{"compound": "bare copper(111)", "system": "reaction BuPO3H2 → O2P(OH)Bu* + H* (by O-H scission; BuPO3H2 = butylphosphonic acid), cell footprint 1.48 nm²", "method": "RPBE//r2SCAN+rVV10", "remark": "r2SCAN+rVV10 missed its lab check on barriers", "activation barrier (from the adsorbed state) [eV]": 0.91, "transition-state energy (relative to the separated reactants) [eV]": 1.13}